DFT results

compound & case & theory & remark & thermochemical threshold energy at 0 K [eV] \\
\hline
the gas-phase dissociative electron attachment e⁻ + Ag(O2CH) → Ag + O2CH⁻ & - & r2SCAN-D4//ωB97X-D3(BJ) & not checked against measurements & -0.35 \\
electron-attachment-induced fragmentation of gaseous Pt(OAc) into OAc⁻ and a neutral platinum atom & - & r2SCAN-D4//ωB97X-D3(BJ) & not checked against measurements; a ground state's spin is unsure & 0.05 \\
SiH$_{3}$⁻ + Co(CO)$_{4}$ fragmentation channel in DEA to gaseous Co(SiH$_{3}$)(CO)$_{4}$ & - & ωB97M-V//ωB97X-D3(BJ) & not checked against measurements; the double hybrid and the other functionals disagree & 0.86 \\
gas-phase dissociative electron attachment e⁻ + AlMe2F → AlMe2⁻ + F & - & CCSD(T)//ωB97X-D3(BJ) & not checked against measurements & 5.98 \\
electron-induced dipolar dissociation of gaseous TiHF into H⁻ and TiF⁺ & - & B2GP-PLYP-D3(BJ)//ωB97X-D3(BJ) & not checked against measurements & 9.14 \\
the gas-phase dissociative ionization e⁻ + EtCpH → C5H5⁺ (SMILES [C]1=CC=CC1) + C2H5 + 2 e⁻ & parent molecule: 1-ethylcyclopentadiene & ωB97M-V//ωB97X-D3(BJ) & a ground state's spin is unsure & 12.78 \\
reaction SiHCl$_{2}$Br(g) + e⁻ → SiCl$_{2}$Br⁻(g) + H(g) & - & PBE0-D3(BJ)//ωB97X-D3(BJ) & not checked against measurements & 0.76 \\
gas-phase dissociative ionization e⁻ + Mo(OMe)3 → Mo(OMe)2 + OCH3⁺ (rearranged) + 2 e⁻ & - & PBE0-D3(BJ)//ωB97X-D3(BJ) & not checked against measurements; a ground state's spin is unsure & 11.48 \\
the gas-phase dissociative ionization e⁻ + AlF3(C2H4) → AlF3 + C2H4⁺ + 2 e⁻ & - & r2SCAN-D4//ωB97X-D3(BJ) & not checked against measurements & 10.93 \\
the gas-phase dissociative electron attachment e⁻ + SiMeCl3 → SiMeCl2 + Cl⁻ & - & PBE0-D3(BJ)//ωB97X-D3(BJ) & not checked against measurements & 1.17 \\
gas-phase dissociative ionization e⁻ + Si(OH)(OEt)2 → Si(OH)(OEt)⁺ + OEt + 2 e⁻ & - & PBE0-D3(BJ)//ωB97X-D3(BJ) & not checked against measurements; a structure keeps a stray imaginary mode & 11.26 \\
P⁻ + Br channel of DEA to gaseous PBr & - & r2SCAN-D4//ωB97X-D3(BJ) & not checked against measurements & 2.18 \\
gas-phase dissociative electron attachment e⁻ + SiCl4(PMe3) → SiCl3(PMe3)⁻ (as loosely held pieces) + Cl & - & r2SCAN-D4//ωB97X-D3(BJ) & not checked against measurements & 1.77 \\
gas-phase dissociative electron attachment e⁻ + PH(tBu) → P(tBu) + H⁻ & - & r2SCAN-D4//ωB97X-D3(BJ) & not checked against measurements & 2.51 \\
gas-phase electron-impact dissociative ionization HfHF$_{2}$ + e⁻ → H⁺ + HfF$_{2}$ + 2e⁻ & - & ωB97M-V//ωB97X-D3(BJ) & not checked against measurements; the spin-orbit correction may lower a closed shell slightly too much & 16.34 \\
gas-phase ion-pair formation e⁻ + SeCl(NMe2) → SeCl⁻ + NMe2⁺ + e⁻ & - & PBE0-D3(BJ)//ωB97X-D3(BJ) & not checked against measurements; a ground state's spin is unsure; the ion is taken intact, though it has a lower isomer & 8.62 \\
the gas-phase ion-pair formation e⁻ + InMe2(SH) → InMe(SH)⁺ + CH3⁻ + e⁻ & - & PBE0-D3(BJ)//ωB97X-D3(BJ) & not checked against measurements & 9.18 \\
electron-induced dipolar dissociation of gaseous WF$_{5}$Cl into Cl⁻ and WF$_{5}$⁺ & - & ωB97M-V//ωB97X-D3(BJ) & not checked against measurements & 8.70 \\
gas-phase dissociative ionization e⁻ + BMe(OH) → B(OH)⁺ + CH3 + 2 e⁻ & - & CCSD(T)//ωB97X-D3(BJ) & not checked against measurements & 12.01 \\
gas-phase dissociative ionization e⁻ + RuMeF → RuF + CH3⁺ + 2 e⁻ & - & B2GP-PLYP-D3(BJ)//ωB97X-D3(BJ) & not checked against measurements & 12.25 \\
gas-phase electron-impact dissociative ionization Se(CF$_{3}$)Cl + e⁻ → Cl⁺ + Se(CF$_{3}$) + 2e⁻ & - & r2SCAN-D4//ωB97X-D3(BJ) & not checked against measurements & 15.66 \\
gas-phase dissociative electron attachment e⁻ + Hf(NMe2)3(OMe) → Hf(NMe2)2(OMe)⁻ + NMe2 & - & r2SCAN-D4//ωB97X-D3(BJ) & not checked against measurements & 3.73 \\
gas-phase dissociative ionization e⁻ + GaBr3(NCMe) → GaBr3 + MeCN⁺ + 2 e⁻ & NCMe: acetonitrile & PBE0-D3(BJ)//ωB97X-D3(BJ) & not checked against measurements & 12.61 \\
gas-phase dissociative electron attachment e⁻ + MoCpBr → MoBr + Cp⁻ & - & B2GP-PLYP-D3(BJ)//ωB97X-D3(BJ) & not checked against measurements & 2.24 \\
O$_{2}$CH⁻ formation via the gas-phase ion-pair process Mg(O$_{2}$CH) + e → O$_{2}$CH⁻ + Mg⁺ + e & - & CCSD(T)//ωB97X-D3(BJ) & not checked against measurements & 7.89 \\
gas-phase negative ion formation via e⁻ + MoOFCl → MoOF + Cl⁻ & - & ωB97M-V//ωB97X-D3(BJ) & not checked against measurements & 0.78 \\
gas-phase dissociative electron attachment e⁻ + AlMe(NCO) → Al(NCO) + CH3⁻ & - & B2GP-PLYP-D3(BJ)//ωB97X-D3(BJ) & not checked against measurements & 1.55 \\
MoCl$_{2}$(CO)⁻ formation from gaseous MoCl$_{2}$(CO)$_{2}$ by electron-induced dipolar dissociation with loss of CO⁺ & - & CCSD(T)//ωB97X-D3(BJ) & not checked against measurements & 13.14 \\
gas-phase dissociative ionization e⁻ + W(SiMe3)F5 → WF5 + SiMe3⁺ + 2 e⁻ & - & PBE0-D3(BJ)//ωB97X-D3(BJ) & not checked against measurements & 8.13 \\
gas-phase dissociative ionization e⁻ + Mo(iPr)F5 → MoF5 + iPr⁺ + 2 e⁻ & - & ωB97M-V//ωB97X-D3(BJ) & not checked against measurements & 8.22 \\
gas-phase dissociative ionization e⁻ + AcOMe → CH3OC(O)CH2⁺ (rearranged) + H + 2 e⁻ & parent molecule: methyl acetate & PBE0-D3(BJ)//ωB97X-D3(BJ) & - & 12.49 \\
dissociative ionization of gaseous ScCl$_{2}$(NCO) by electron impact to give ScCl$_{2}$ + NCO⁺ + 2 e⁻ & - & r2SCAN-D4//ωB97X-D3(BJ) & not checked against measurements & 16.96 \\